Simulation summary

r2SCAN + spin-orbit coupling gives holes in 2H-WS2 [P63/mmc] (remark: The undoped crystal's own electrons and holes change the coefficient by 10 μV/K or more up to 10¹⁸ per cm³ at 900 K, and the second set's often at heavier doping and lower temperature too. Those values hang on the gap, and on giving electrons and holes the same relaxation time. r2SCAN usually makes a gap too narrow. HSE06 gives these bands a gap of 1.51 eV) a highest power factor over relaxation time (with a coefficient of at least 100 microvolt per K, 300 K) of 3.2 ×10¹⁰ W/(m K² s), a highest power factor over relaxation time (with a coefficient of at least 100 microvolt per K, 600 K) of 10 ×10¹⁰ W/(m K² s) and a highest power factor over relaxation time (with a coefficient of at least 100 microvolt per K, 900 K) of 20 ×10¹⁰ W/(m K² s). r2SCAN + spin-orbit coupling gives electrons in scheelite-type VYO₄ a highest power factor over relaxation time (300 K) of 17 ×10¹⁰ W/(m K² s), a highest power factor over relaxation time (600 K) of 28 ×10¹⁰ W/(m K² s) and a highest power factor over relaxation time (900 K) of 29 ×10¹⁰ W/(m K² s). HSE06 + spin-orbit coupling predicts that holes in Ba5Bi2O2 [C2/m] has a highest power factor over relaxation time (300 K) of 13 ×10¹⁰ W/(m K² s), a highest power factor over relaxation time (600 K) of 19 ×10¹⁰ W/(m K² s) and a highest power factor over relaxation time (900 K) of 19 ×10¹⁰ W/(m K² s). HSE06 + spin-orbit coupling gives holes in monoclinic RbVO₂(SO₄)·3H₂O [P2₁, #4] (remark: The holes are so heavy that they may hop rather than move in bands, which the calculation assumes) a highest power factor over relaxation time (300 K) of 2.8 ×10¹⁰ W/(m K² s), a highest power factor over relaxation time (600 K) of 2.8 ×10¹⁰ W/(m K² s) and a highest power factor over relaxation time (900 K) of 2.7 ×10¹⁰ W/(m K² s). HSE06 + spin-orbit coupling gives electrons in monoclinic ZrSe₂S [P2₁/m, #11] a highest power factor over relaxation time (with a coefficient of at least 100 microvolt per K, 600 K) of 59 ×10¹⁰ W/(m K² s). r2SCAN + spin-orbit coupling gives electrons in PtGeSe4 [C2/m] (remark: The undoped crystal's own electrons and holes change the coefficient by 10 μV/K or more up to 10¹⁸ per cm³ at 600 K and up to 10¹⁹ at 900 K, and the second set's often at heavier doping and lower temperature too. Those values, of which some even have their sign reversed, hang on the gap, and on giving electrons and holes the same relaxation time. r2SCAN usually makes a gap too narrow. HSE06 gives these bands a gap of 0.94 eV) a highest power factor over relaxation time (300 K) of 28 ×10¹⁰ W/(m K² s), a highest power factor over relaxation time (600 K) of 61 ×10¹⁰ W/(m K² s) and a highest power factor over relaxation time (900 K) of 77 ×10¹⁰ W/(m K² s). r2SCAN + spin-orbit coupling predicts that electrons in tetragonal Al₂Te₅ [I4/m, #87] has a highest power factor over relaxation time (300 K) of 15 ×10¹⁰ W/(m K² s), a highest power factor over relaxation time (600 K) of 40 ×10¹⁰ W/(m K² s) and a highest power factor over relaxation time (900 K) of 59 ×10¹⁰ W/(m K² s). r2SCAN + spin-orbit coupling predicts that holes in Sc3RhC4 [C2/m] (remark: The undoped crystal's own electrons and holes change the coefficient by 10 μV/K or more up to 10²¹ per cm³ at 300 K, up to 10²¹ at 600 K and up to 10²¹ at 900 K, and the second set's often at heavier doping and lower temperature too. Those values hang on the overlap, and on giving electrons and holes the same relaxation time. r2SCAN can close a real gap) has a highest power factor over relaxation time (300 K) of 6.4 ×10¹⁰ W/(m K² s), a highest power factor over relaxation time (600 K) of 13 ×10¹⁰ W/(m K² s) and a highest power factor over relaxation time (900 K) of 13 ×10¹⁰ W/(m K² s).